First-principles data

G0W0@ωB97X-D3(BJ)//ωB97X-D3(BJ) predicts that gaseous SbMe2(OSiMe3) (name: dimethyl(trimethylsiloxo)antimony) has an ionisation energy of occupied level 1, counted from the highest, degenerate levels grouped of 8.7 eV.
r²SCAN on r²SCAN+rVV10 geometries predicts that an O atom (bonded to C and Si, and to Ge of the surface) of intact adsorbed SiMe3(OMe) on bare (100)-oriented germanium surface with asymmetric dimers in a primitive (2×2) pattern (at a coverage of 0.78/nm²) has a ground-state partial charge on O from Bader analysis of -1.37 e, an atoms-in-molecules (AIM) charge on O with the core vacancy present and its charge counted of -0.82 e and a gain in QTAIM electron population of the adsorbate due to the core hole (exaggerates the charge transfer) of 0.22.
r²SCAN+rVV10 gives an interstitial titanium atom in antimonselite (antimony selenide) a Q_Bader(Ti), q = +4 of 1.67 e, a Q_Bader(Ti), q = +3 of 1.55 e, a Q_Bader(Ti), q = +2 of 1.43 e, a Q_Bader(Ti), q = 0 of 1.56 e, a Q_Bader(Ti), q = -1 of 1.46 e and a Q_Bader(Ti), q = -2 of 1.49 e.
DD-PBE0 on HSE06 geometries predicts that strontium at the zirconium position next to niobium at the zirconium position in baddeleyite (zirconia) (charge 0, spin 1/2, about C1 symmetry, nucleus: Nb with 7 O at 1.83 to 2.30 Å, part of the defect, 3.92 Å from the atom with the most spin) (remark: this charge is never the stable one) has a ∫(ρ↑ − ρ↓) dV over the atom's Voronoi cell of 0.000 electrons.
LDA predicts that a bilayer of GaSe-type GaInS2 (S-In-Ga-S from the bottom) on PtSe2 midway between AbC AbbA and AbC BccB stacking (anion positions in capital letters, lowest plane first, strained to remove the lattice mismatch) (remark: not checked against measurements) has an energy relative to AbC AbbA stacking of 22.58 meV per unit cell, a d_int (distance between the layers' facing atomic planes) of 2.986 Å and an electrostatic potential jump from the vacuum below to the vacuum above of 404.0 mV.
HSE06 on r²SCAN geometries gives an O atom (bonded to 3 In and 1 Ga; 3.97 Å from the defect) at an O vacancy (charge 0; the missing O was bonded to 1 In and 2 Ga; nearest metals In at 1.7 Å, Ga at 1.8 Å, Ga at 2.6 Å, Ga at 3.1 Å and In at 3.8 Å) in amorphous oxide with a metal composition of In:Ga:Zn = 3:2:1 (remark: such values missed their lab check; a learned potential made the glass) a C_Q (e²qQ/h) of ¹⁷O of -2.07 MHz.
r2SCAN predicts that an O atom (bonded to 2 In, 1 Ga and 1 Zn; 2.76 Å from the defect) at an O vacancy holding two H (charge 0; as two H on metals; the missing O was bonded to 1 In and 2 Ga; nearest metals Ga at 2.0 Å, In at 2.1 Å, Ga at 2.5 Å, In at 3.0 Å and Ga at 3.4 Å) in amorphous oxide with a metal composition of In:Ga:Zn = 2:3:1 (remark: not checked against measurements; a learned potential made the glass; with the core hole its sign may differ) has an initial-state O 1s core-level binding energy shift relative to the O average in the defect-free film of -0.65 eV and an initial-state O 1s core-level binding energy shift relative to the same atom in the defect-free structure of 0.10 eV.
optB88-vdW//rev-vdW-DF2 gives the reaction 1/2 [CoCl2]2(g) + 3 SiH3CH3(g) → CoSi2(s) + SiCl2(g) + 9/2 H2(g) + 3 CH3(g) (remark: this method missed its lab check, putting depositions too far uphill) a ΔE_el for the reaction of 4.25 eV, a reaction free energy at 200 °C with each gas at 1 bar of 0.92 eV, a reaction free energy at 300 °C with each gas at 1 bar of 0.34 eV and a reaction free energy at 400 °C with each gas at 1 bar of -0.25 eV.
RPBE on r²SCAN geometries gives an excess V atom in non-crystalline Ta₄₀W₃₅Si₂₅ (relaxed from the largest voids, site-averaged) (remark: not checked against measurements; a learned potential made the glass; the glass settled further at some sites) an incorporation energy with respect to bulk V of 0.57 eV.
optB88-vdW//rev-vdW-DF2 predicts that SiCH₃* + H* ⟶ CH₄* + Si* over the Si termination of HfSi(210) (axes b < c < a) (remark: the same calculation in rev-vdW-DF2 missed its lab check; a lower path, on which other bonds change too, may exist) has an activation barrier with respect to the separately adsorbed reactants of 1.97 eV.
r²SCAN with HSE06 band edges + a polaron self-interaction correction gives strontium at the aluminum position in ordered Ga₀.₂₅Al₀.₇₅P in P4̄3m (alloy with ordered site occupancies) (remark: a charge may not be stable; such peaks were too low in GaN; this method missed its lab check on levels) an emission peak energy for radiative electron capture in charge state 0 of 1.25 eV.
r2SCAN gives Mg on Si's site next to interstitial O in 4H-SiC in P63mc (4H polytype, charge -2, on the Si site with 4 C at 1.88 to 1.89 Å and the C site with 4 Si at 1.88 to 1.90 Å) (remark: such values missed their lab check) a defect-induced change in the 2p binding energy of one silicon atom 3.6 Å from the center of the defect (initial-state model, relative to the perfect crystal) of -0.99 eV, a defect-induced change in the 1s binding energy of one carbon atom 3.9 Å from the center of the defect (initial-state model, relative to the perfect crystal) of -0.39 eV and a defect-induced change in the 2p binding energy of one silicon atom 3.9 Å from the center of the defect (initial-state model, relative to the perfect crystal) of -0.98 eV.
r²SCAN+rVV10 gives the band of the antisymmetric Si-C stretch of C bonded to four Si (mixed with the rock of SiH3 bonded to C; the higher in wavenumber of 2 such; 2 modes per cell) at the reacting site after the step Si2H6(g) → SiH3* + SiH3* (at the two atoms of one dimer (bare Si and bare C)) on Si(001)-2×1 with all other surface sites capped by H (computational cell 2.4 nm² in area) (remark: the product may have lower forms) an intensity-weighted average harmonic wavenumber of 717 1/cm and a harmonic frequency with H replaced by D of 655 1/cm.
rev-vdW-DF2 predicts that RuF2 adsorbed on Al/Ru-terminated RuAl(110) (remark: this method missed its lab check) has a reaction energy of formation from solid ruthenium, gaseous HF and gaseous H₂ of -0.31 eV.
r²SCAN+rVV10//rev-vdW-DF2 gives IrH(PF3)3 adsorbed on Ir(111) precovered with 5.0 P per nm² (1.61 nm² cell) (remark: the same calculation in rev-vdW-DF2 missed its lab check on clean surfaces) an energy of formation from Ir(s), HF(g), PH₃(g) and H₂(g) of -7.64 eV and an E_ads − E_ads(clean surface), positive if weaker of 1.96 eV.
PBEsol ΔSCF on r²SCAN+rVV10 geometries gives a C atom (in C5H5Co; bonded to H, 2 C and Co; one of 5 alike) of the adsorbed product of the step CoCp2 → Co(C5H5)* + C5H5* on pristine Al(111) (at a coverage of 0.91/nm²) (remark: not checked against measurements; the product may have lower forms) a XPS chemical shift of C 1s vs. C bonded to 4 H in CH₄(g) (adsorbate-free surface work function added) of -1.97 eV.